(11-20)-oriented trigonal Co2NiAl3 surface (space group #156), t_film = 5.4 Å by HISS (remark: doubtful: it includes the strain energy of another functional's geometry) => surface energy 1.48 J/m²
Ir3Sn4 (space group R-3m), (10-11) surface, 10.7 Å film by PET-OMAD-S (machine-learned potential) => surface energy 1.05 J/m²